[hybrid DFT (HSE06)] tetragonal Hg2S7Zn5 in I-4m2, #119, -3% biaxial strain parallel to (001): electron effective mass = 0.21 m₀